First-principles data

| compound | symmetry | theory | calculated lowest direct band-gap energy E_dir [eV] |
|---|---|---|---|
| bismuth oxysulfide (Bi2O2S) | #58 | r2SCANh | 2.161 |